First-principles data

Task: estimate the AM05 result for CsAlTe2 (C2/c).
Answer: direction-averaged hole mass mh (harmonic mean) 0.970 mₑ

Q: What does DFT-r2SCAN give for MgS6Zn5 (C222) (-3% [001] uniaxial strain, lateral dimensions fixed)?
A: The direction-averaged hole mass mh (harmonic mean) is 0.506 mₑ, the median optical transition energy E_med is 7.021 eV, the E_strain is 6.346 meV atom⁻¹ and the σ_uniaxial (tensile > 0) is -3.210 GPa.

Q: What does DFT-PBEsol give for In3AlP3As (P3m1)?
A: The direction-averaged hole mass mh (harmonic mean) is 0.156 mₑ.

Q: What does MVS give for KNbO3 (Pm-3m) (under 4 GPa pressure) (remark: doubtful)?
A: The direction-averaged hole mass mh (harmonic mean) is 1.422 mₑ.

Q: What does DFT-r2SCAN give for Bi2Ca4O (I4/mmm) (uniaxially strained by +1.5% along [100])?
A: The direction-averaged hole mass mh (harmonic mean) is 0.224 mₑ, the E_strain is 1.525 meV atom⁻¹ and the σ_uniaxial (tensile > 0) is 1.310 GPa.

Q: What does DFT-r2SCAN give for NO2SrTa (Pmc21) (uniaxially strained by -1% along [010]) (remark: doubtful)?
A: The direction-averaged hole mass mh (harmonic mean) is 0.729 mₑ.

Q: What does DFT-PBEsol give for Mg2O4Ti (Imma) ((010) plane strained biaxially by -2.4%) (remark: doubtful)?
A: The direction-averaged hole mass mh (harmonic mean) is 1.989 mₑ.

Q: What does r²SCAN+rVV10 give for MgPbSe2 (Amm2)?
A: The direction-averaged hole mass mh (harmonic mean) is 0.168 mₑ.

Q: What does DFT-r2SCAN give for AgLi3Lu4S8 (P-3m1)?
A: The direction-averaged hole mass mh (harmonic mean) is 0.460 mₑ and the median optical transition energy E_med is 6.343 eV.

Q: What does TASK give for Sr2Ta2O7 (Cmc21) (+3% biaxial strain in the (001) plane) (remark: doubtful)?
A: The direction-averaged hole mass mh (harmonic mean) is 1.865 mₑ.

Q: What does r²SCAN+SOC give for C24H56BiI9N4 (P-1) (uniaxially strained by +3% along [010])?
A: The direction-averaged hole mass mh (harmonic mean) is 3.952 mₑ.

Task: estimate the vdW-DF3-opt1 result for fcc Ar (Fm-3m) (under 1.5 GPa pressure) (remark: doubtful).
Answer: direction-averaged hole mass mh (harmonic mean) 1.743 mₑ

Task: estimate the DFT-r2SCAN result for AsH4O8PTl2 (C2) (remark: doubtful).
Answer: direction-averaged hole mass mh (harmonic mean) 2.475 mₑ

Q: What does DFT-PBEsol give for BaGeS4Zn (P21/m) (remark: doubtful)?
A: The direction-averaged hole mass mh (harmonic mean) is 0.916 mₑ.

Task: estimate the DFT-r2SCAN result for FLiSeSr (P4/nmm) (remark: doubtful).
Answer: direction-averaged hole mass mh (harmonic mean) 0.816 mₑ

Q: What does DFT-PBEsol give for AlInSb2 (R3m) ((0001) plane strained biaxially by +1%)?
A: The direction-averaged hole mass mh (harmonic mean) is 0.063 mₑ, the E_strain is 1.941 meV atom⁻¹ and the half-trace of the in-plane stress tensor (compression negative) is 0.972 GPa.

Q: What does MS1 give for GaN6Sc5 (C2/m)?
A: The direction-averaged hole mass mh (harmonic mean) is 0.419 mₑ.

Q: What does BEEF-vdW give for Li4Nb4O7S (Cm) ((001) biaxial strain, ε∥ = +2.25%, ε⊥ = 0)?
A: The direction-averaged hole mass mh (harmonic mean) is 0.752 mₑ.

Q: What does DFT-PBEsol give for Al2CaS2Se2 (P-4) (remark: doubtful)?
A: The direction-averaged hole mass mh (harmonic mean) is 1.305 mₑ.

Task: estimate the GAM result for MgPb5Se2Te4 (P3m1).
Answer: direction-averaged hole mass mh (harmonic mean) 0.532 mₑ, single-crystal elastic constant C11 31.44 GPa, single-crystal elastic constant C12 34.59 GPa, single-crystal elastic constant C13 12.28 GPa and single-crystal elastic constant C33 21.65 GPa

Q: What does DFT-HSE06 give for RbCaH3 (Pm-3m) (+2.4% biaxial strain in the (001) plane, other dimensions held) (remark: doubtful)?
A: The direction-averaged hole mass mh (harmonic mean) is 4.266 mₑ.

Q: What does r²SCAN+D3(BJ) give for Sr10N4SeS3 (P1)?
A: The direction-averaged hole mass mh (harmonic mean) is 2.006 mₑ.

Q: What does DFT-r2SCAN give for scheelite-type LuO4V (I41/a) ((001) plane strained biaxially by +0.8%) (remark: doubtful)?
A: The direction-averaged hole mass mh (harmonic mean) is 2.161 mₑ.

Task: estimate the rVV10 result for Cl4H2Si2 (P21/c) (remark: doubtful).
Answer: direction-averaged hole mass mh (harmonic mean) 2.567 mₑ

Task: estimate the rSCAN result for O2Si (I-42d) (under 6 GPa pressure) (remark: doubtful).
Answer: direction-averaged hole mass mh (harmonic mean) 5.012 mₑ

Task: estimate the DFT-PBEsol result for MgS6SeZn6 (R3m) ((0001) biaxial strain, ε∥ = +2%, ε⊥ = 0).
Answer: direction-averaged hole mass mh (harmonic mean) 0.421 mₑ, E_strain 7.779 meV atom⁻¹ and half-trace of the in-plane stress tensor (compression negative) 3.184 GPa

Q: What does DFT-HSE06 give for Li2SnGeS4 (Cm) (remark: doubtful)?
A: The direction-averaged hole mass mh (harmonic mean) is 0.652 mₑ.

Q: What does DFT (LDA) give for CsCl-type SSr (under 3 GPa pressure)?
A: The direction-averaged hole mass mh (harmonic mean) is 0.396 mₑ.

Task: estimate the DFT-PBEsol result for Sr2TeSeV4O16 (C2/m) (remark: doubtful).
Answer: direction-averaged hole mass mh (harmonic mean) 2.909 mₑ

Q: What does rSCAN give for SiSe2 (I-42d) (at 6 GPa)?
A: The direction-averaged hole mass mh (harmonic mean) is 0.417 mₑ.

Task: estimate the DFT (LDA) result for C30H12O4 (P-1) (under 8 GPa pressure).
Answer: direction-averaged hole mass mh (harmonic mean) 0.956 mₑ

Q: What does DFT-r2SCAN give for BaO6SrTi2 (Fm-3m) (remark: doubtful)?
A: The direction-averaged hole mass mh (harmonic mean) is 1.175 mₑ.